Simulation summary

clean (-111) face of ZrO2 in the monoclinic phase, surface Zr atom (bonded to 5 O, and to Cl of the adsorbate; 0.8 Å below the adsorbate-free surface's top heavy atom) beside reacted AlCl3 (split into AlCl2 (on O and Zr) and Cl (on Zr)), θ = 0.75 nm⁻² | r2SCAN+rVV10 (remark: other products may be lower) | smallest bond length d(Zr–O): 1.93 angstrom | longest Zr–O bond: 2.32 angstrom | Zr–Cl bond length to the adsorbate: 2.89 angstrom